At the DD-PBE0 on HSE06 geometries level, a cobalt-for-zirconium substitution in monoclinic ZrO₂ (No. 14) (charge +1, spin 2, about C1 symmetry, nucleus: Zr with 7 O at 2.04 to 2.28 Å, 3.15 Å from the atom with the most spin) (remark: hardly checked against measurements for such a metal; a lower, rearranged state exists; the ground state is unsure; the isotropic part is numerically unsure by about 3 MHz; the isotropic part lacks core polarization) shows an isotropic hyperfine parameter a for zirconium-91 of -2.93 MHz.